Calculated properties

SevenNet-0+D3(BJ) (machine-learned potential) run on tin diselenide, 2D sheet, both in-plane lattice constants changed by -1.2% finished: energy relative to the unstrained structure = 2.287 meV atom⁻¹, average in-plane stress σ_2D (+ tensile, − compressive) = -0.746 N/m
r²SCAN run on MnRu6Al (P4/mmm) (remark: doubtful) finished: electronic density of states near the Fermi level (within about 0.2 eV) = 0.934 states/eV per atom, spin polarization around the Fermi energy = -13.23 %, maximum spin magnetic moment on a single atom = 3.096 Bohr magnetons
SevenNet-l3i5 (machine-learned potential) run on cesium lithium gallium chloride (Cs2LiGaCl6) (Fm-3m, no. 225), P = 4 GPa finished: average volume per atom = 24 Å³/atom
PBEsol run on iron gallium nitride (Fe2GaN) (P2_1, no. 4), +2% equibiaxial strain in (010) finished: net spin moment = 0.5 μ_B/atom
PBE+D3 run on Al3InP4 (P-43m), +1% biaxial strain in the (001) plane, other dimensions held (remark: without LO-TO splitting) finished: ω_max(Γ) = 415 cm-1
LDA run on L10 titanium aluminide, +2.4% equibiaxial strain in (100) (remark: without LO-TO splitting) finished: ω_max(Γ) = 295 cm-1
rSCAN run on ZrSSe (P3m1, no. 156) (remark: doubtful: it includes the strain energy of another functional's geometry) finished: enthalpy of formation = -1.7 eV atom⁻¹
HSE06@PBE run on NaSb2NbO6 (P4mm, no. 99), P = 4 GPa finished: calculated electronic band gap = 1.6 eV